Relaxed structures from a DFT study of the gas-phase protolysis CuI + CH3CH(CH3)OH → Cu(CH3CH(CH3)O) + HI

They can include metastable forms and fragments. Learned potentials proposed many of the starting structures.

The reactants' complex (3 C, 1 Cu, 8 H, 1 I and 1 O atoms, singlet), relaxed in ωB97X-D3(BJ):
14
pbc="F F F"
Cu 2.193 -0.538 0.271
I 3.777 -2.045 -0.648
C -1.129 -0.811 0.504
H -0.48 -1.594 0.078
H -2.109 -0.862 0.005
H -1.283 -1.026 1.573
C -0.508 0.561 0.297
H -1.146 1.344 0.741
C -0.232 0.888 -1.158
H -1.175 0.901 -1.725
H 0.249 1.872 -1.254
H 0.428 0.127 -1.608
O 0.778 0.64 0.988
H 0.637 0.541 1.938
